Computed values

When the cesium bromodiiodide (001) surface (Pnma) (film thickness 14.5 Å) is calculated with HISS+SOC, the ionization potential (IP) is 6.80 eV.
When a (010)-oriented surface of magnesium bismuth oxide (MgBi$_{2}$O$_{4}$) (C2/m) (film thickness 5.0 Å) is calculated with r2SCAN, the ionization potential (IP) is 5.17 eV.
When a (100)-oriented surface of silver telluride (Ag$_{3}$Te) (I4/mmm) (film thickness 4.3 Å) is calculated with PBEsol, the ionization potential (IP) is 4.13 eV.
When the (100) surface of AcOBr (P4/nmm) (4.3 Å film) is calculated with HSE06, the ionization potential (IP) is 7.44 eV.
We ran BEEF-vdW on the In$_{3}$N$_{2}$P (100) surface (Imm2) (film thickness 5.6 Å) and found that its ionization potential (IP) is 5.29 eV.
We ran r2SCAN on the HfTeH$_{2}$ (11-20) surface (R3m) (film thickness 5.3 Å) and found that its ionization potential (IP) is 5.12 eV.
When the (10-10) surface of ScGaN2 (R-3m) (3.6 Å film) is calculated with r2SCAN, the ionization potential (IP) is 4.42 eV.
We ran HLE17 on the Cs$_{3}$H$_{2}$F (100) surface (I4/mmm) (film thickness 10.8 Å) and found that its ionization potential (IP) is 3.93 eV.
When the point defect Te$_\text{Cl}$ in a sheet of scandium oxychloride (1/8 substitution) is calculated with mTASK (remark: doubtful), the ionization potential (IP) is 6.61 eV.
We ran r2SCAN on the (110) surface of Ca2AgN (Cmcm) (10.4 Å film) and found that its ionization potential (IP) is 2.52 eV.
We ran LDA on the In$_{6}$PSb$_{5}$ (100) surface (C2) (film thickness 6.8 Å) and found that its ionization potential (IP) is 4.85 eV.
When the ordered AlP$_{0.5}$As$_{0.5}$ (100) surface (Pmn2$_{1}$) (film thickness 7.9 Å) is calculated with r2SCAN, the ionization potential (IP) is 5.94 eV.
When a (110)-oriented surface of sodium thallium aluminum fluoride (NaTl$_{2}$AlF$_{6}$) (Fm-3m) (film thickness 8.8 Å) is calculated with PBEsol, the ionization potential (IP) is 6.86 eV.
When the ferrous pyrophosphate (010) surface (C2/m) (film thickness 4.0 Å) is calculated with optPBE-vdW, the ionization potential (IP) is 5.26 eV.
When the YGe$_{2}$NbO$_{6}$ (010) surface (Amm2) (film thickness 12.4 Å) is calculated with SOGGA, the ionization potential (IP) is 5.98 eV.
When the CdInAsS (11-20) surface (R3m) (film thickness 10.6 Å) is calculated with HISS, the ionization potential (IP) is 5.98 eV.